Simulation summary

| compound | symmetry | system | functional | remark | result |
|---|---|---|---|---|---|
| ordered AlP0.5As0.5 | P3m1 | (0001) biaxial strain, ε = +1.5% | GFN1-xTB (tight binding) | - | E_strained − E_unstrained 4.177 meV/atom; average of the two in-plane principal stresses (tension taken as positive) 2.016 GPa |
| Bi2Sb4Se2Te7 | Cm | (100) biaxial strain, ε = -1.5% | PBE+D3(BJ) | - | E_strained − E_unstrained 3.692 meV/atom; average of the two in-plane principal stresses (tension taken as positive) -1.306 GPa |
| lanthanum nickel silicide LaNi2Si3 | P6/mmm | (0001) biaxial strain, ε = +2.4% | PET-OMAD-S (machine-learned potential) | - | E_strained − E_unstrained 11.82 meV/atom; average of the two in-plane principal stresses (tension taken as positive) 5.065 GPa |
| Ta2Se8I | I422 | (001) biaxial strain, ε = +1.6% | PET-OMat-S (machine-learned potential) | - | E_strained − E_unstrained 1.363 meV/atom; average of the two in-plane principal stresses (tension taken as positive) 0.455 GPa |
| tantalum chromium nitride TaCr5N6 | P-6m2 | (0001) biaxial strain, ε = -3% | MACE-MPA-0 (machine-learned potential) | - | E_strained − E_unstrained 22.34 meV/atom; average of the two in-plane principal stresses (tension taken as positive) -14.49 GPa |
| BaPbOS | R3m | +1% strain applied along the [0001] axis | DFT-PBE | - | E_strained − E_unstrained 0.356 meV/atom; uniaxial tensile stress (negative in compression) 0.548 GPa |
| Pt4GeSi3 | Pmc21 | +1% uniaxial strain along [010] | DFT-PBE | - | E_strained − E_unstrained 0.749 meV/atom; uniaxial tensile stress (negative in compression) 1.625 GPa |
| cadmium mercury zinc selenide Cd5HgZn2Se8 | P3m1 | +2% strain applied along the [0001] axis | SevenNet-l3i5+D3(BJ) (machine-learned potential) | - | E_strained − E_unstrained 2.011 meV/atom; uniaxial tensile stress (negative in compression) 1.206 GPa |
| In4PAs2Sb | Amm2 | -0.8% uniaxial strain along [010] | DFT (r2SCAN) | - | E_strained − E_unstrained 0.442 meV/atom; uniaxial tensile stress (negative in compression) -0.605 GPa |
| CoZnTe2 | R3m | -1.5% uniaxial strain along [1-100] | MACE-MPA-0 (machine-learned potential) | - | E_strained − E_unstrained 0.783 meV/atom; uniaxial tensile stress (negative in compression) -0.627 GPa |
| barium zirconium titanium oxide Ba2ZrTiO6 | Fm-3m | -1% strain applied along the [111] axis | DFT (r2SCAN) | - | E_strained − E_unstrained 1.290 meV/atom; uniaxial tensile stress (negative in compression) -2.729 GPa |
| SnGeSb4Te8 | - | sheet, +1% biaxial strain in its plane | MACE-MPA-0 (machine-learned potential) | - | E_strained − E_unstrained 1.192 meV/atom; average in-plane stress σ2D (+ tensile, − compressive) 0.796 N/m |
| Ta-W-Al compound TaWAl10 | P312 | +2.4% strain applied along the [11-20] axis | SevenNet-l3i5 (machine-learned potential) | - | E_strained − E_unstrained 2.550 meV/atom; uniaxial tensile stress (negative in compression) 2.126 GPa |
| Ti5Mo2C3N4 | Cm | biaxially strained by +3% in the (001) plane, cell otherwise fixed | DFT-PBEsol | doubtful | E_strained − E_unstrained 34.32 meV/atom |
| cubic SrTiO3 | Pm-3m | -1% uniaxial strain along [001] | PET-OMat-S (machine-learned potential) | - | E_strained − E_unstrained 1.067 meV/atom; uniaxial tensile stress (negative in compression) -2.798 GPa |
| LiF | Fm-3m | +1% uniaxial strain along [001] | DFT-PBEsol | - | E_strained − E_unstrained 0.237 meV/atom; uniaxial tensile stress (negative in compression) 0.963 GPa |
| In3AsSb2 | Imm2 | (001) biaxial strain, ε = +2.25% | DFT-PBEsol | - | E_strained − E_unstrained 5.833 meV/atom; average of the two in-plane principal stresses (tension taken as positive) 1.266 GPa |
| calcium cadmium fluoride CaCdF4 | P4/mmm | (100) biaxial strain, ε = -0.8% | PET-OMAD-S+D3(BJ) (machine-learned potential) | - | E_strained − E_unstrained 0.733 meV/atom; average of the two in-plane principal stresses (tension taken as positive) -1.158 GPa |
| zinc silicon nitride | R3m | biaxially strained by +2.4% in the (0001) plane, cell otherwise fixed | DFT-PBEsol | - | E_strained − E_unstrained 16.09 meV/atom; average of the two in-plane principal stresses (tension taken as positive) 9.958 GPa |
| Ga3AsSb2 | Imm2 | +0.5% strain applied along the [010] axis | DFT-PBEsol | - | E_strained − E_unstrained 0.171 meV/atom; uniaxial tensile stress (negative in compression) 0.436 GPa |
| ordered Ta1.5Nb0.5O5 | Pm | (001) biaxial strain, ε = +2% | SevenNet-l3i5 (machine-learned potential) | - | E_strained − E_unstrained 8.629 meV/atom; average of the two in-plane principal stresses (tension taken as positive) 4.598 GPa |
| cubic perovskite caesium calcium chloride | Pm-3m | biaxially strained by +3% in the (110) plane, cell otherwise fixed | r²SCAN+rVV10 | - | E_strained − E_unstrained 11.10 meV/atom; average of the two in-plane principal stresses (tension taken as positive) 1.779 GPa |
| BaCl2 | P-62m | -3% uniaxial strain along [0001], other dimensions held | DFT-PBEsol | - | E_strained − E_unstrained 4.911 meV/atom; uniaxial tensile stress (negative in compression) -1.739 GPa |
| β-cobalt monoaluminide | - | (110) biaxial strain, ε = +1% | EAM (force field) | - | E_strained − E_unstrained 2.321 meV/atom; average of the two in-plane principal stresses (tension taken as positive) 3.337 GPa |